DFT results

Calculations on CoNi3Cu2 (space group P3m1) (-1.2% uniaxial strain along [11-20]) with r2SCAN meta-GGA yield a density of states within about 0.2 eV of the Fermi level of 0.838 states/eV per atom, a spin polarisation near the Fermi level of -63.88 % and a largest spin moment on one atom of 1.914 μB.
With SevenNet-0 (machine-learned potential), we obtain for WAs (space group Cmcm) (remark: doubtful: it relaxed to a cell whose proportions differ from the given one's by over 8%) an energy of formation of -0.05 eV per atom.